As3PTe6 in Cm by r²SCAN+D3(BJ) => energy of formation 0.0 eV/atom
Sn2Pb3Si3 in #35 by r²SCAN => energy of formation 0.3 eV/atom
Cu2CdSiSSe3 in #8, -1.6% uniaxial strain along [100] by HSE06 => lowest optical phonon at the zone centre (negative if imaginary) 51.66 cm⁻¹
Ir2PtNi in I-4m2, +1.5% biaxial strain in the (001) plane by PBEsol+DMFT => largest lasting moment of a d shell in the paramagnet 0.230 μB, largest instantaneous moment of a d shell 1.061 μB, mass enhancement of the quasiparticles 1.310
In2SbAlAs4 in #160 by PET-OMAD-S (machine-learned potential) => elastic constant C44 18.94 GPa, Poisson's ratio (Hill average) 0.387, longitudinal speed of sound in a polycrystal 3.580 km/s, transverse speed of sound in a polycrystal 1.538 km/s, elastic Debye temperature 170.6 K
B20 NiSi, +1.2% uniaxial strain along [111] by GGA-PBEsol => density of states within about 0.2 eV of the Fermi level 0.335 states/eV per atom, energy relative to the unstrained cell 1.041 meV/atom, uniaxial stress, positive in tension 2.340 GPa
NaRbK2OI2 in #107 by PET-MAD-S 1.6 (machine-learned potential) => volume 34 Å³/atom
ordered Si0.125Ge0.875 in #115, at 2 GPa by Tersoff (force field) (remark: without LO-TO splitting) => top optical phonon 446 cm-1
Nb3Cu2 in #139 by GGA-PBEsol => bulk modulus 177 GPa
Ba2AlAu in #156 by GGA-PBEsol => resistivity times mean free path, ρλ (mean over directions) 21.78 10⁻¹⁶ Ω m², resistivity times mean free path, ρλ (in the basal plane) 18.29 10⁻¹⁶ Ω m², resistivity times mean free path, ρλ (along c) 35.20 10⁻¹⁶ Ω m², Poisson's ratio (Hill average) 0.413, longitudinal speed of sound in a polycrystal 1.950 km/s, transverse speed of sound in a polycrystal 0.752 km/s
GeMoO4 in I41md by TASK => density of states within about 0.4 eV of the Fermi level 0.150 states/eV per atom, spin polarisation near the Fermi level 100 %, largest spin moment on one atom 1.904 μB
Rb3CuI2 in Immm by LDA+U => volume 43 Å³/atom
Sc2SiSe in #166 by HSE06 => density of states within about 0.2 eV of the Fermi level 0.144 states/eV per atom
Ga2SeTe2 in #166 by rVV10 => lowest optical phonon at the zone centre (negative if imaginary) -87.28 cm⁻¹
LiYSe2 in I41/amd by r²SCAN => energy of formation -2.0 eV/atom
BaPtCu in #187 by GGA-PBEsol => phonon-limited resistivity at 300 K 12 μΩ cm
NaSrAs in #216 by PET-OMAD-S (machine-learned potential) => shear modulus (Hill average) 16.07 GPa, Young's modulus (Hill average) 40.87 GPa, elastic constant C11 56.81 GPa, elastic constant C12 16.24 GPa, elastic constant C44 13.75 GPa, Poisson's ratio (Hill average) 0.271
CuSbS in #31 by WC (remark: doubtful: it includes the strain energy of another functional's geometry) => energy of formation -0.1 eV/atom
TiAuSi2 in #123, on the lattice of TiAuAl2 by HISS+SOC => calculated band gap 0.0 eV
Ta2NbGe2 in #127 by LDA => density of states within about 0.2 eV of the Fermi level 0.562 states/eV per atom
CsYIn2I2Br4 in P1 by GGA-PBEsol => energy of formation -1.4 eV/atom
ordered RbBr0.5I0.5 in #166 by HSE06 (remark: without LO-TO splitting) => top optical phonon 85 cm-1
Cu2ZrCl6 in #148 by LDA => energy of formation -1.4 eV/atom
ordered In0.5Al0.5As0.5P0.5 in #115 by M08-HX => calculated smallest direct gap 3.751 eV